crystal; theory; molar reaction enthalpy Δ_rH at T = 298 K [kJ/mol]
protonolysis reaction SiF4(g) + (CH3)3CNH2(g) → SiF3NHC(CH3)3(g) + HF(g); PBE0-D3(BJ)//ωB97X-D3(BJ); 56.5